First-principles data

Task: estimate the r2SCAN+rVV10 result for BaS2Sn (Pm, No. 6).
Answer: elastic constant (C44) 30.3 GPa, elastic constant (C55) 17.0 GPa, elastic constant (C66) 38.1 GPa, elastic constant (C15) -9.0 GPa, elastic constant (C25) -0.4 GPa and elastic constant (C35) -3.7 GPa